crystal	case	theory	remark	core-level Cu 2p3/2 binding energy (from the Fermi level, calibrated to one measured line) [eV]	core-level Cu 2p3/2 binding-energy shift (relative to the substrate's own line) [eV]
bare Cu(111) surface	surface Cu atom (bonded to 9 Cu, and to I of the adsorbate; level with the adsorbate-free surface's top heavy atom; one of 5 alike) beside intact adsorbed HfI4, surface coverage 1.14 nm⁻²	RPBE ΔSCF on r2SCAN+rVV10 geometries	its lab check passed, but had no case like this	932.68	-0.13